Computed values

We ran DFT (r2SCAN) on NiSc$_{3}$C$_{4}$ in Immm and found that its highest Γ-point phonon frequency without LO–TO splitting is 1042 cm⁻¹, its min. optical phonon freq. is 199 cm⁻¹ and its rms vibrational wavenumber is 461 cm⁻¹.

When HfOS in P2$_{1}$3 is calculated with DFT (r2SCAN), the highest Γ-point phonon frequency without LO–TO splitting is 597 cm⁻¹, the frequency of the most intense Raman mode in the 120–400 cm⁻¹ range is 319 cm⁻¹, the absolute Raman efficiency of the dominant line in the 120–400 cm⁻¹ window is 309.4 10⁻⁹ per cm and steradian, the total Raman dS/dΩ (non-LO modes, 120–400 cm⁻¹) is 757.5 10⁻⁹ per cm and steradian and the peak area of the strongest Raman mode in the 120–400 cm⁻¹ region normalized to the area of the entire spectrum is 25 %.

When RuHfH$_{3}$ in Cmcm is calculated with DFT (r2SCAN), the highest Γ-point phonon frequency without LO–TO splitting is 1785 cm⁻¹, the min. optical phonon freq. is 87 cm⁻¹ and the in-phase vibration frequency of H and its periodic replicas is 1147 cm⁻¹.

When Sr$_{3}$O$_{2}$CN$_{2}$ in P-3m1 is calculated with DFT (r2SCAN), the highest Γ-point phonon frequency without LO–TO splitting is 2170 cm⁻¹, the frequency of the most intense Raman mode in the 120–400 cm⁻¹ range is 258 cm⁻¹, the absolute Raman efficiency of the dominant line in the 120–400 cm⁻¹ window is 97.8 10⁻⁹ per cm and steradian, the total Raman dS/dΩ (non-LO modes, 120–400 cm⁻¹) is 162.9 10⁻⁹ per cm and steradian and the peak area of the strongest Raman mode in the 120–400 cm⁻¹ region normalized to the area of the entire spectrum is 24 %.

When RbGeCl$_{2}$F in P2$_{1}$/m is calculated with r2SCAN+rVV10, the highest Γ-point phonon frequency without LO–TO splitting is 540 cm⁻¹, the frequency of the most intense Raman mode in the 120–400 cm⁻¹ range is 289 cm⁻¹, the absolute Raman efficiency of the dominant line in the 120–400 cm⁻¹ window is 101.8 10⁻⁹ per cm and steradian, the total Raman dS/dΩ (non-LO modes, 120–400 cm⁻¹) is 213.6 10⁻⁹ per cm and steradian and the peak area of the strongest Raman mode in the 120–400 cm⁻¹ region normalized to the area of the entire spectrum is 27 %.

When MgLiBS$_{3}$ in P6$_{3}$22 is calculated with DFT (r2SCAN), the highest Γ-point phonon frequency without LO–TO splitting is 810 cm⁻¹, the frequency of the most intense Raman mode in the 120–400 cm⁻¹ range is 264 cm⁻¹, the absolute Raman efficiency of the dominant line in the 120–400 cm⁻¹ window is 68.3 10⁻⁹ per cm and steradian, the total Raman dS/dΩ (non-LO modes, 120–400 cm⁻¹) is 129.4 10⁻⁹ per cm and steradian and the peak area of the strongest Raman mode in the 120–400 cm⁻¹ region normalized to the area of the entire spectrum is 24 %.

We ran DFT (r2SCAN) on CsRb(N3)2 in P4/m and found that its highest Γ-point phonon frequency without LO–TO splitting is 2105 cm⁻¹, its frequency of the most intense Raman mode in the 120–400 cm⁻¹ range is 151 cm⁻¹, its absolute Raman efficiency of the dominant line in the 120–400 cm⁻¹ window is 496.3 10⁻⁹ per cm and steradian, its total Raman dS/dΩ (non-LO modes, 120–400 cm⁻¹) is 499.7 10⁻⁹ per cm and steradian and its peak area of the strongest Raman mode in the 120–400 cm⁻¹ region normalized to the area of the entire spectrum is 36 %.

When Al$_{5}$CuTi$_{2}$ in P4/mmm is calculated with DFT (r2SCAN), the highest Γ-point phonon frequency without LO–TO splitting is 376 cm⁻¹, the min. optical phonon freq. is 143 cm⁻¹ and the rms vibrational wavenumber is 265 cm⁻¹.

We ran DFT (r2SCAN) on LuAu2 in I4/mmm and found that its highest Γ-point phonon frequency without LO–TO splitting is 129 cm⁻¹.

We ran DFT (r2SCAN) on Hf6Be16B7 in Fm-3m and found that its highest Γ-point phonon frequency without LO–TO splitting is 730 cm⁻¹, its min. optical phonon freq. is 33 cm⁻¹ and its rms vibrational wavenumber is 418 cm⁻¹.

We ran r2SCAN+rVV10 on zavaritskite (BiOF) and found that its highest Γ-point phonon frequency without LO–TO splitting is 541 cm⁻¹, its frequency of the most intense Raman mode in the 120–400 cm⁻¹ range is 174 cm⁻¹, its absolute Raman efficiency of the dominant line in the 120–400 cm⁻¹ window is 382.1 10⁻⁹ per cm and steradian, its total Raman dS/dΩ (non-LO modes, 120–400 cm⁻¹) is 524.1 10⁻⁹ per cm and steradian and its peak area of the strongest Raman mode in the 120–400 cm⁻¹ region normalized to the area of the entire spectrum is 46 %.

When SiNI in Pca2$_{1}$ is calculated with r2SCAN+rVV10, the highest Γ-point phonon frequency without LO–TO splitting is 929 cm⁻¹, the frequency of the most intense Raman mode in the 120–400 cm⁻¹ range is 141 cm⁻¹, the absolute Raman efficiency of the dominant line in the 120–400 cm⁻¹ window is 976.8 10⁻⁹ per cm and steradian, the total Raman dS/dΩ (non-LO modes, 120–400 cm⁻¹) is 1079.8 10⁻⁹ per cm and steradian and the peak area of the strongest Raman mode in the 120–400 cm⁻¹ region normalized to the area of the entire spectrum is 77 %.

We ran DFT (r2SCAN) on MnCa$_{2}$H$_{6}$ in Fm-3m and found that its highest Γ-point phonon frequency without LO–TO splitting is 1680 cm⁻¹, its min. optical phonon freq. is 207 cm⁻¹ and its in-phase vibration frequency of H and its periodic replicas is 1157 cm⁻¹.

We ran DFT (r2SCAN) on WTa$_{2}$H$_{2}$ in I4/mmm and found that its highest Γ-point phonon frequency without LO–TO splitting is 1270 cm⁻¹, its min. optical phonon freq. is 123 cm⁻¹ and its in-phase vibration frequency of H and its periodic replicas is 1191 cm⁻¹.

When PdNaRbO$_{2}$ in P2$_{1}$/m is calculated with DFT (r2SCAN), the highest Γ-point phonon frequency without LO–TO splitting is 528 cm⁻¹, the wavenumber of the most intense infrared absorption band is 462 cm⁻¹, the fraction of the total IR intensity in the strongest line is 44 %, the integrated intensity of the strongest infrared band is 885 km/mol per formula unit and the total integrated infrared absorption intensity per unit volume is 26.22 km/mol per Å³.

When BeLaN$_{2}$ in I-42d is calculated with DFT (r2SCAN), the highest Γ-point phonon frequency without LO–TO splitting is 613 cm⁻¹ and the min. optical phonon freq. is -67 cm⁻¹.